First-principles data

r2SCAN-L predicts that monoclinic HfTe5 in No. 8 (remark: doubtful: it includes the strain energy of another functional's geometry) has a formation energy of -0.43 eV per atom.

HSE06 predicts that orthorhombic CuPtFe in No. 44 (remark: doubtful: it includes the strain energy of another functional's geometry) has a formation energy of -0.30 eV per atom.

r²SCAN gives rhombohedral LuLiTe2 in No. 166 a formation energy of -1.46 eV per atom.

r²SCAN gives orthorhombic Al5Pd6 in No. 71 a formation energy of -0.83 eV per atom.

r²SCAN predicts that trigonal Ca2RaSb2 in No. 164 has a formation energy of -1.25 eV per atom.

vdW-DF2 gives RhCu8 in I4/mmm (remark: doubtful: it includes the strain energy of another functional's geometry) a formation energy of 0.10 eV per atom.

PBEsol predicts that LiNbSe3 in R-3 has a formation energy of -0.81 eV per atom.

LDA predicts that monoclinic ZrLa2CaO6 in No. 14 (remark: doubtful: it includes the strain energy of another functional's geometry) has a formation energy of -3.66 eV per atom.

r²SCAN predicts that monoclinic Sc7Y3 in No. 12 has a formation energy of 0.08 eV per atom.

RPA@r2SCAN gives Ni8B3C in P422 a formation energy of -0.04 eV per atom.

rVV10 gives a 2D sheet of orthorhombic ZrGeSSe3 in No. 36 (1 ML) a formation energy of -0.73 eV per atom.

PBEsol gives orthorhombic InNi2TiZrSb in No. 43 a formation energy of -0.58 eV per atom.

HSE06 predicts that Cu2CdSiS3Se in Cm has a formation energy of -0.63 eV per atom.

MACE-MPA-0 (machine-learned potential) predicts that Zr6Al2P in P-62m has a formation energy of -0.62 eV per atom.

r²SCAN predicts that V3Zn3Al in P63/m has a formation energy of -0.10 eV per atom.

HSE06 gives tetragonal Pt5Rh3 in No. 139 (remark: doubtful: it includes the strain energy of another functional's geometry) a formation energy of 0.00 eV per atom.

r²SCAN predicts that Au8AgZn6 in R-3 has a formation energy of -0.15 eV per atom.

PBEsol predicts that triclinic BaGe7As10P2 in No. 2 has a formation energy of -0.15 eV per atom.

PBEsol gives Zr2Ag3 in I4/mmm a formation energy of -0.09 eV per atom.

PBEsol gives hexagonal Bi2Ge3O9 in No. 176 a formation energy of -1.57 eV per atom.

AM05 gives tetragonal Zn3Zr2Hf in No. 123 (remark: doubtful: it includes the strain energy of another functional's geometry) a formation energy of -0.23 eV per atom.

r²SCAN predicts that MgTaRu2 in Fm-3m has a formation energy of -0.39 eV per atom.

TM predicts that tetragonal Al4AgCuNi6 in No. 139 has a formation energy of -0.39 eV per atom.

HSE06 predicts that Ge2SnF8 in C2/m (remark: doubtful: it includes the strain energy of another functional's geometry) has a formation energy of -2.30 eV per atom.

WC predicts that tetragonal AlAuTa2 in No. 99 (remark: doubtful: it includes the strain energy of another functional's geometry) has a formation energy of -0.17 eV per atom.

vdW-DF2 predicts that triclinic Bi2Sn3Au3Sb in No. 1 (remark: doubtful: it includes the strain energy of another functional's geometry) has a formation energy of 0.13 eV per atom.

r²SCAN gives Cu2V2O7 in Fdd2 (remark: not the ground state) a formation energy of -1.88 eV per atom.

HSE06 gives cubic GaFeMn2 (remark: doubtful: it includes the strain energy of another functional's geometry) a formation energy of 0.48 eV per atom.

r²SCAN predicts that monoclinic Ge4Sn4Se3STe4 in No. 6 (remark: doubtful: it includes the strain energy of another functional's geometry) has a formation energy of -0.20 eV per atom.

HSE06 predicts that Ir4Ni in I4/m (remark: doubtful: it includes the strain energy of another functional's geometry) has a formation energy of 0.07 eV per atom.

r2SCAN+D3(BJ) predicts that monoclinic Bi2SnBa2 in No. 12 (remark: doubtful: it includes the strain energy of another functional's geometry) has a formation energy of -0.84 eV per atom.

vdW-DF2 predicts that rhombohedral NaF3 in No. 166 has a formation energy of -1.68 eV per atom.